UB₂O₆, nanosheet by r2SCAN → electron affinity 5.38 eV